First-principles data

When cubic MnFeSr2O6 (Fm-3m, cubic) is calculated with LDA, the magnetic moment per atom is 0.64 μ_B/atom.
When 2H-Si (+4.5% (0001) biaxial strain, out-of-plane dimension fixed) is calculated with EDIP (force field), the minimum optical phonon frequency ω_min at the Γ point (imaginary modes negative) is 172.5 cm^-1.